Computed values

According to r2SCAN+rVV10, perovskite CaTiO3 with 1 Bi for Ca and 1 K for Ca in 8 formula units (lowest arrangement found, stress-free, space group Pmm2) (remark: not checked against measurements; functionals give different space groups) has a share of O in the valence band edge of 0.97 and a share of Ti in the conduction band edge of 0.95.
At the r2SCAN+rVV10 level, perovskite CaTiO3:In,F (1 In_Ti + 1 F_O per 8 f.u.) (stress-free P1 structure, lowest-energy arrangement identified) (remark: not checked against measurements) shows a share of O in the valence band edge of 0.87, a share of In in the valence band edge of 0.08 and a share of Ti in the conduction band edge of 0.95.